Computed values

When CaPdSeO6 [P312] is calculated with HSE06, the calculated smallest direct gap is 3.632 eV and the hole mass (harmonic mean over directions) is 2.897 m_e.
When Pb_Ta in monoclinic LaTaO4 (12.5% Pb doping) is calculated with HSE06, the calculated widest gap near the Fermi level is 2.412 eV, the calculated gap between filled and empty levels is 1.919 eV, the net spin moment of the cell is 1 μB and the largest spin moment on one atom is 0.487 μB.